formula; case; functional; γ_(001) (most stable termination, Pb-rich limit) [J/m²]; Φ of the (001) surface (lowest-energy termination, Pb-rich limit) [eV]
hafnium lead carbide MAX phase; face: (0 0 1), rich: Pb; DFT-r2SCAN; 0.44; 4.79